Calculated properties

Pd$_4$MnCa$_2$Ge$_3$ (P$\bar{4}$m2) / r²SCAN / stiffness matrix element C$_{11}$ 125 GPa / stiffness matrix element C$_{12}$ 65.8 GPa / stiffness matrix element C$_{13}$ 95.6 GPa / stiffness matrix element C$_{33}$ 136 GPa / stiffness matrix element C$_{44}$ 35.3 GPa / stiffness matrix element C$_{66}$ 23.9 GPa
VO2 (Cc) / r2SCAN+U / stiffness matrix element C$_{11}$ 147 GPa / stiffness matrix element C$_{12}$ 85.8 GPa / stiffness matrix element C$_{13}$ 49.9 GPa / stiffness matrix element C$_{22}$ 281 GPa / stiffness matrix element C$_{23}$ 81.9 GPa / stiffness matrix element C$_{33}$ 217 GPa
Gd$_4$Sr$_3$O$_9$ (R3) / r²SCAN / stiffness matrix element C$_{15}$ 2.3 GPa
Co$_3$As$_2$O$_8$ (P2$_1$/c) / r2SCAN+U / stiffness matrix element C$_{44}$ 41.9 GPa / stiffness matrix element C$_{55}$ 44.5 GPa / stiffness matrix element C$_{66}$ 57.5 GPa / stiffness matrix element C$_{15}$ 15.5 GPa / stiffness matrix element C$_{25}$ 6.4 GPa / stiffness matrix element C$_{35}$ 4.9 GPa
InN (F$\bar{4}$3m) / r²SCAN / stiffness matrix element C$_{11}$ 178 GPa / stiffness matrix element C$_{12}$ 120 GPa / stiffness matrix element C$_{44}$ 84.0 GPa
AgBiOS (P4/nmm) / r²SCAN / stiffness matrix element C$_{11}$ 151 GPa / stiffness matrix element C$_{12}$ 79.2 GPa / stiffness matrix element C$_{13}$ 56.8 GPa / stiffness matrix element C$_{33}$ 109 GPa / stiffness matrix element C$_{44}$ 22.5 GPa / stiffness matrix element C$_{66}$ 58.0 GPa
Dy2Ni2In (Cmmm) / r²SCAN / stiffness matrix element C$_{44}$ 45.0 GPa / stiffness matrix element C$_{55}$ 51.4 GPa / stiffness matrix element C$_{66}$ 59.3 GPa
Ca2TiVO6 (P21/c) / r2SCAN+U / stiffness matrix element C$_{11}$ 314 GPa / stiffness matrix element C$_{12}$ 141 GPa / stiffness matrix element C$_{13}$ 112 GPa / stiffness matrix element C$_{22}$ 318 GPa / stiffness matrix element C$_{23}$ 117 GPa / stiffness matrix element C$_{33}$ 339 GPa